{"formula": "Ba2PbSnO6 (barium lead tin oxide)", "sg": "P4/mmm", "xc": "SevenNet-0 (machine-learned potential)", "remark": "without LO-TO splitting", "ω_max(Γ) [cm^-1]": 593}
{"formula": "SnSi3O8", "sg": "C2", "xc": "rigid-ion Morse (force field)", "remark": "without LO-TO splitting", "ω_max(Γ) [cm^-1]": 1057}
{"formula": "Ti-Nb-Ru-Al compound TiNbRu4Al2", "sg": "P4/mmm", "xc": "DFT (PBEsol)", "remark": "without LO-TO splitting", "ω_max(Γ) [cm^-1]": 367}
{"formula": "MgZnO2 (magnesium zinc oxide)", "sg": "R3m", "xc": "r2SCAN meta-GGA", "remark": "without LO-TO splitting", "ω_max(Γ) [cm^-1]": 555}
{"formula": "HfV4N5 (hafnium vanadium nitride)", "sg": "Immm", "xc": "MACE-MPA-0 (machine-learned potential)", "remark": "without LO-TO splitting", "ω_max(Γ) [cm^-1]": 576}
{"formula": "Al8P3As5", "sg": "P2", "xc": "GFN1-xTB (tight binding)", "remark": "without LO-TO splitting", "ω_max(Γ) [cm^-1]": 405}
{"formula": "LiAlCo4Se8 (lithium aluminum cobalt selenide)", "sg": "F-43m", "xc": "PET-OMat-S (machine-learned potential)", "remark": "without LO-TO splitting", "ω_max(Γ) [cm^-1]": 326}
{"formula": "tetragonal PtS", "case": "-1.5% isotropic strain within the (100) plane", "xc": "DFT (PBEsol)", "remark": "without LO-TO splitting", "ω_max(Γ) [cm^-1]": 494}
{"formula": "YAlS3 (yttrium aluminum sulfide)", "sg": "Pm-3m", "case": "at 2.5 GPa", "xc": "DFT (PBEsol)", "remark": "without LO-TO splitting", "ω_max(Γ) [cm^-1]": 496}
{"formula": "V6PtSi", "sg": "Pm-3", "case": "-1.5% biaxial strain in the (001) plane", "xc": "DFT (PBE)", "remark": "without LO-TO splitting", "ω_max(Γ) [cm^-1]": 340}
{"formula": "ScBi3O6 (scandium bismuth oxide)", "sg": "P-3m1", "xc": "MACE-MPA-0 (machine-learned potential)", "remark": "without LO-TO splitting", "ω_max(Γ) [cm^-1]": 561}
{"formula": "SiGe7", "sg": "P-43m", "case": "+2% biaxial strain in the (110) plane, other dimensions held", "xc": "DFT (PBEsol)", "remark": "without LO-TO splitting", "ω_max(Γ) [cm^-1]": 362}